With r2SCAN+rVV10, we obtain for FeAl₅ intermetallic in I4/mcm a near-Fermi-level density of states (DOS, window half-width ≈ 0.4 eV) of 0.572 states/eV per atom. Calculations on AuHf intermetallic in P4/nmm with r²SCAN yield a near-Fermi-level density of states (DOS, window half-width ≈ 0.4 eV) of 0.458 states/eV per atom.